Computed values

Q: What does HISS give for the neutral point defect N_i in Hf4TiCrC4 (space group C2/m, No. 12) (supercell of 30 atoms)?
A: The DOS within ~0.4 eV of EF is 0.249 states/eV per atom.